HSE gives the aluminum-germanium pair (Al_Zr–Ge_Zr) in monoclinic zirconium(IV) oxide (charge 0, spin 1/2, about C1 symmetry, nucleus: O with 4 Zr at 2.13 to 2.29 Å, 2.83 Å from the atom with the most spin) (remark: a lower, rearranged state exists) a smallest-magnitude principal value of the ¹⁷O hyperfine tensor of -0.65 MHz, a ¹⁷O HFC principal value A_ii (second largest in magnitude) of -0.71 MHz, a ¹⁷O A-tensor eigenvalue of largest magnitude of -9.18 MHz and a core-polarization contribution to the ¹⁷O isotropic hyperfine coupling constant of 2.05 MHz.
HSE gives Hf on La's site next to a vacancy of O in hexagonal La2O3 (P-3m1) (charge -3, spin 1, on the O site with 4 La at a mean 2.39 Å, about Cs symmetry, nucleus: O with 1 Hf at 2.04 Å and 4 La at 2.36 to 3.16 Å, 4.58 Å from the atom with the most spin, mean of 2 alike) (remark: the ground state is unsure) a smallest-magnitude principal value of the ¹⁷O hyperfine tensor of 0.19 MHz, a ¹⁷O HFC principal value A_ii (second largest in magnitude) of 0.88 MHz, a ¹⁷O A-tensor eigenvalue of largest magnitude of -3.24 MHz and a core-polarization contribution to the ¹⁷O isotropic hyperfine coupling constant of 0.59 MHz.
HSE predicts that the carbon-calcium pair (C_O–Ca_Hf) in monoclinic hafnium(IV) oxide (charge 0, spin 1, on the O site with 3 Hf at a mean 2.08 Å, about C1 symmetry, nucleus: O with 3 Hf at 2.13 to 2.19 Å and 1 Ca at 2.36 Å, 2.79 Å from the atom with the most spin) has a smallest-magnitude principal value of the ¹⁷O hyperfine tensor of -4.52 MHz, a ¹⁷O HFC principal value A_ii (second largest in magnitude) of -5.08 MHz, a ¹⁷O A-tensor eigenvalue of largest magnitude of -10.9 MHz and a core-polarization contribution to the ¹⁷O isotropic hyperfine coupling constant of 1.59 MHz.
HSE gives the lithium-vacancy pair (Li_Mg–V_Mg) in magnesium monoxide (charge -1, spin 1, about C2v symmetry, nucleus: O with 5 Mg at 2.02 to 2.07 Å, 3.06 Å from the atom with the most spin, mean of 2 alike) a smallest-magnitude principal value of the ¹⁷O hyperfine tensor of -0.10 MHz, a ¹⁷O HFC principal value A_ii (second largest in magnitude) of 1.42 MHz, a ¹⁷O A-tensor eigenvalue of largest magnitude of -13.7 MHz and a core-polarization contribution to the ¹⁷O isotropic hyperfine coupling constant of 4.49 MHz.
HSE predicts that the magnesium-yttrium pair (Mg_Al–Y_Al) in α-aluminum(III) oxide (#167) (charge +1, spin 1, about C1 symmetry, nucleus: O with 3 Al at 1.88 to 2.13 Å, with the most spin) has a smallest-magnitude principal value of the ¹⁷O hyperfine tensor of 31.3 MHz, a ¹⁷O HFC principal value A_ii (second largest in magnitude) of 31.7 MHz, a ¹⁷O A-tensor eigenvalue of largest magnitude of -140 MHz and a core-polarization contribution to the ¹⁷O isotropic hyperfine coupling constant of 48.1 MHz.
HSE gives the tungsten-yttrium pair (W_Hf–Y_Zr) in ordered Hf0.5Zr0.5O2 (#7) (polar orthorhombic phase, Hf and Zr in alternate (001) planes, charge -1, spin 1, about C1 symmetry, nucleus: O with 1 W at 2.05 Å, 1 Hf at 2.14 Å and 1 Zr at 2.16 Å, 2.05 Å from the atom with the most spin) a smallest-magnitude principal value of the ¹⁷O hyperfine tensor of -1.16 MHz, a ¹⁷O HFC principal value A_ii (second largest in magnitude) of 1.20 MHz, a ¹⁷O A-tensor eigenvalue of largest magnitude of 6.89 MHz and a core-polarization contribution to the ¹⁷O isotropic hyperfine coupling constant of 1.65 MHz.
HSE predicts that the germanium-hydrogen pair (Ge_Y–H_i) in bixbyite yttrium sesquioxide (charge +1, spin 1/2, on the Y site with 6 O at a mean 2.28 Å, about C1 symmetry, nucleus: O with 1 Ge at 1.85 Å and 3 Y at 2.33 to 2.54 Å, 1.85 Å from the atom with the most spin) (remark: this charge is never the stable one) has a smallest-magnitude principal value of the ¹⁷O hyperfine tensor of -47.8 MHz, a ¹⁷O HFC principal value A_ii (second largest in magnitude) of -48.0 MHz, a ¹⁷O A-tensor eigenvalue of largest magnitude of -108 MHz and a core-polarization contribution to the ¹⁷O isotropic hyperfine coupling constant of 15.9 MHz.
HSE predicts that a gold substitutional on germanium in rutile germanium(IV) oxide (charge -1, spin 1, about D2h symmetry, nucleus: O with 2 Ge at 1.82 to 1.84 Å and 1 Au at 2.08 Å, 2.08 Å from the atom with the most spin, mean of 4 alike) has a smallest-magnitude principal value of the ¹⁷O hyperfine tensor of -36.3 MHz, a ¹⁷O HFC principal value A_ii (second largest in magnitude) of -36.6 MHz, a ¹⁷O A-tensor eigenvalue of largest magnitude of -76.9 MHz and a core-polarization contribution to the ¹⁷O isotropic hyperfine coupling constant of 10.4 MHz.
HSE predicts that B on Si's site next to interstitial Na in alpha-quartz SiO2 (P3221) (charge -1, spin 1/2, about C1 symmetry, nucleus: O with 2 Si at 1.62 to 1.63 Å, 3.26 Å from the atom with the most spin) (remark: this charge is never the stable one) has a smallest-magnitude principal value of the ¹⁷O hyperfine tensor of -17.1 MHz, a ¹⁷O HFC principal value A_ii (second largest in magnitude) of -17.2 MHz, a ¹⁷O A-tensor eigenvalue of largest magnitude of -25.2 MHz and a core-polarization contribution to the ¹⁷O isotropic hyperfine coupling constant of 1.58 MHz.
HSE predicts that an iridium substitutional on tin in rutile tin(IV) oxide (#136) (charge +1, spin 1, about D2h symmetry, nucleus: O with 1 Ir at 1.97 Å and 2 Sn at 2.09 to 2.12 Å, 1.97 Å from the atom with the most spin, mean of 4 alike) has a smallest-magnitude principal value of the ¹⁷O hyperfine tensor of 3.57 MHz, a ¹⁷O HFC principal value A_ii (second largest in magnitude) of 4.73 MHz, a ¹⁷O A-tensor eigenvalue of largest magnitude of -23.9 MHz and a core-polarization contribution to the ¹⁷O isotropic hyperfine coupling constant of 7.12 MHz.
HSE gives Ti on Si's site next to interstitial O in 4H-SiC (P63mc) (4H polytype, charge +1, spin 1/2, on the quasi-cubic site of Si, about Cs symmetry, nucleus: O with 1 C at 1.37 Å, 1 Si at 1.69 Å and 1 Ti at 1.93 Å, part of the defect, 1.37 Å from the atom with the most spin) a smallest-magnitude principal value of the ¹⁷O hyperfine tensor of 5.50 MHz, a ¹⁷O HFC principal value A_ii (second largest in magnitude) of 6.97 MHz, a ¹⁷O A-tensor eigenvalue of largest magnitude of -28.8 MHz and a core-polarization contribution to the ¹⁷O isotropic hyperfine coupling constant of 7.44 MHz.
HSE gives the magnesium-hydrogen pair (Mg_Ti–H_i) in rutile titanium(IV) oxide (charge 0, spin 1/2, about C1 symmetry, nucleus: O with 3 Ti at 1.93 to 1.98 Å, 2.69 Å from the atom with the most spin) (remark: this charge is never the stable one) a smallest-magnitude principal value of the ¹⁷O hyperfine tensor of -0.02 MHz, a ¹⁷O HFC principal value A_ii (second largest in magnitude) of -0.14 MHz, a ¹⁷O A-tensor eigenvalue of largest magnitude of -11.7 MHz and a core-polarization contribution to the ¹⁷O isotropic hyperfine coupling constant of 3.08 MHz.
HSE predicts that the fluorine-silicon pair (F_O–Si_Hf) in zircon-type hafnium(IV) silicate (charge 0, spin 1/2, about C1 symmetry, nucleus: O with 2 Si at 1.66 to 1.74 Å and 1 Hf at 2.35 Å, 1.74 Å from the atom with the most spin) has a smallest-magnitude principal value of the ¹⁷O hyperfine tensor of -69.9 MHz, a ¹⁷O HFC principal value A_ii (second largest in magnitude) of -70.2 MHz, a ¹⁷O A-tensor eigenvalue of largest magnitude of -94.7 MHz and a core-polarization contribution to the ¹⁷O isotropic hyperfine coupling constant of 5.14 MHz.